Computed values

We ran rev-vdW-DF2 on an adlayer of TiCp on Si/Ti-terminated Ti5Si3(0001) (surface cell area 1.44 nm²) (remark: not checked against measurements; the program warned about an electronic state) and found that its E_form per adsorbate (mean, 0.7 nm⁻², reference states Ti(s), CH4(g), H2(g)) is 3.22 eV, its E_form per adsorbate (mean, 1.4 nm⁻², reference states Ti(s), CH4(g), H2(g)) is 3.22 eV and its E_form per adsorbate (mean, 2.8 nm⁻², reference states Ti(s), CH4(g), H2(g)) is 3.31 eV.

We ran r2SCAN+rVV10 on the reaction C2H2(g) → C2H2* (addition to dangling bonds; one C atom bonds to each site) at two neighbouring rebonded atoms at a step's foot (bare Si and bare Si) on clean Si(001)-(2×1) surface with rebonded SB step edges (4.73 nm² surface cell) (remark: this method missed its lab check on barriers; a barrierless path may exist; a higher saddle may lie on the way; a lower path may exist; a structure isn't fully relaxed; the saddle may be that of another motion; the steps were kept buckled, though a level form with spins is lower in some methods; the surface has already gained unpaired spins) and found that its E_a from the adsorbed state is 2.31 eV.

We ran G₀W₀@r2SCAN + r2SCAN relaxation energies on Rh_Al in ordered Ga0.875Al0.125As (space group F-43m, no. 216) (atomically ordered alloy) (remark: spin-orbit coupling matters here, and is left out; less sure for a partly filled d or f shell; a lower state may be missing; not converged with the cell's size; not checked against measurements) and found that its (+1/0) donor level above the valence band is 0.62 eV.

We ran HSE06 (relaxed in HSE06) on interstitial H in amorphous InGaZnO4 of low density (5.24 g/cm³) (Fermi level at the conduction band minimum, against ½H2) (remark: a learned potential made the glass; the activation energy is too high, to judge by measurements) and found that its std. dev. over samples of the combined lowest formation energy and long-range migration barrier, charge +1 is 0.16 eV.

When the reaction CH3* + H* → CH4(g) (recombinative desorption) at two top atoms that face each other across a trough (Ge-CH3 and Sn-H) on H-covered Ge(110) surface, apart from the reacting sites (1.36 nm² surface cell) is calculated with transition-state theory on rev-vdW-DF2//r2SCAN+rVV10 (remark: r2SCAN+rVV10 missed its lab check on barriers), the base-10 logarithm of the rate constant (s⁻¹) at 300 °C, with the start of the path as the reference state is -2.7, the base-10 logarithm of the rate constant (s⁻¹) at 400 °C, with the start of the path as the reference state is -0.4 and the base-10 logarithm of the rate constant (s⁻¹) at 500 °C, with the start of the path as the reference state is 1.4.

When Si-N cleavage by aqueous HF/HCl in a Si(CH3)(NH2)2-NHSiH3 cluster representing SiCN (microsolvated by 3 additional H2O, c(preassociated etchant) = 1 mol/L, associative path) is calculated with ωB97M-V/SMD//B3LYP-D4 (remark: this method missed its lab check; no saddle was found, so a constrained structure stands in for it), the E_elec rel. to isolated reactants (TS4, Si-N breaking) is -136.5 kJ mol⁻¹.

When an ordered monolayer of the carboxylic acid C7H5F9O2 (R-COOH → RCOO* + ½ H2, R = 1H,1H,2H,2H-perfluorohexyl) on clean Ag(111) single-crystal surface is calculated with rev-vdW-DF2 (remark: not checked against measurements; a small difference, which magnifies errors), the incremental reaction energy per added molecule (2.32 → 2.78 nm⁻², negative if exothermic) is -0.6 eV and the incremental reaction energy per added molecule (2.78 → 3.47 nm⁻², negative if exothermic) is -0.8 eV.

When the recoil ejection of OH from the surface of amorphous SiO2 with surface densities of 2.1 OSi(CH3)3 per nm² and 2.1 OH per nm² (1.45 nm² cell, 0 K, initial velocity along the outward normal given to the whole OH unit, which is anchored by 1 O-Si bond and whose O sits 4.09 Å below the top atom) is calculated with r2SCAN+rVV10 on r2SCAN geometries (remark: not checked against measurements; a learned potential made the glass), the single-point removal energy of neutral OH with no geometry optimization is 6.15 eV.

When interstitial H in amorphous In-Zn oxide (In:Zn = 5:1) (174-atom sample no. 7, Fermi level at the conduction band minimum, against ½H2) is calculated with HSE06 (relaxed in HSE06) (remark: a learned potential made the glass; the activation energy is too high, to judge by measurements), the formation energy of the most stable site plus percolation barrier for migration, charge +1 is -0.34 eV.

When interstitial B at the 30° Shockley partial in Ge (space group Fd-3m) (Burgers vector 1/6⟨112⟩, line along ⟨110⟩, glide plane (111), core structure: glide set, with its core atoms paired along the line, one defect per 16.1 Å of line) is calculated with DFT-r2SCAN (remark: this method missed its lab check in Si), the dislocation binding energy for a Fermi level 0.09 eV above the valence band maximum, positive if attractive is 1.42 eV and the dislocation binding energy for a Fermi level 0.23 eV above the valence band maximum, positive if attractive is 1.70 eV.

When interstitial oxygen in amorphous indium zinc oxide (In:Zn = 1:2) (site mean) is calculated with HISS + transition-state theory with r2SCAN prefactors (remark: a learned potential made the glass; not checked against measurements; it may sooner change its charge at most sites; a lower hop is often missed), the log10 of the lowest-barrier hop rate per second, charge 0, O-O bond passing to another pair of O, at 100 °C is -10.6, the log10 of the lowest-barrier hop rate per second, charge 0, O-O bond passing to another pair of O, at 250 °C is -3.7 and the log10 of the lowest-barrier hop rate per second, charge 0, O-O bond passing to another pair of O, at 400 °C is 0.1.

When the Si_Ga-Ca_Ga associate in GaN (charge +1, spin 1/2, about C1 symmetry, nucleus: Ga with 4 N at 1.93 to 1.96 Å, 1.96 Å from the atom with the most spin) is calculated with r2SCAN on HSE06 geometries, the e²qQ/h for ⁶⁹Ga is 18.6 MHz and the atomic spin population (Voronoi partitioning) is -0.008 electrons.

We ran DFT-r2SCAN on the W_In-Ga_In associate in bixbyite In2O3 (space group Ia-3, no. 206) (defect charge +3, In site with CN = 6, host d(In–O) = 2.13–2.23 Å) (remark: such values missed their lab check) and found that its initial-state shift in O 1s core-electron binding energy (ΔCEBE) from its perfect-crystal value, for a single atom 2.9 Å from the defect center is 1.96 eV, its initial-state shift in O 1s core-electron binding energy (ΔCEBE) from its perfect-crystal value, for a single atom 3.3 Å from the defect center is 0.92 eV, its initial-state shift in O 1s core-electron binding energy (ΔCEBE) from its perfect-crystal value, for a single atom 3.5 Å from the defect center is 1.90 eV and its initial-state shift in O 1s core-electron binding energy (ΔCEBE) from its perfect-crystal value, for a single atom 3.7 Å from the defect center is 0.83 eV.

We ran LAK on r2SCAN geometries on a Ga atom (bonded to 5 O; 2.37 Å from the defect) at interstitial H (charge +1; as a hydroxyl; nearest metals Ga at 2.4 Å, Ga at 2.5 Å, Zn at 2.6 Å, Zn at 2.7 Å and Ga at 2.9 Å) in amorphous In-Ga-Zn oxide (In:Ga:Zn = 1:3:6) (remark: such values missed their lab check; a learned potential made the glass) and found that its nuclear quadrupole coupling constant C_Q of ⁷¹Ga is -15.3 MHz.

We ran r2SCAN on HSE06 geometries on the V_C-Ge_C associate in cubic diamond (C) (charge +1, spin 1/2, about C2h symmetry, nucleus: C with 3 C at 1.51 to 1.52 Å and 1 Ge at 2.04 Å, 2.76 Å from the atom with the most spin, mean of 4 alike) and found that its atomic spin population (Voronoi partitioning) is 0.070 electrons.

When C_O in ordered Hf0.5Zr0.5O2 (space group Pc, no. 7) (O site, CN = 2 Hf + 2 Zr, ⟨d⟩ = 2.19 Å, M = 0 μB (q = +2) and 1 μB (q = +1), metastable geometry for q = +2) is calculated with DFT-r2SCAN (remark: one charge is never the lowest (negative U); from an extrapolated curve; such barriers missed their lab check, and real ones can be far lower), the classical barrier for electron capture at charge state +2 (configuration-coordinate diagram) is 0.33 eV.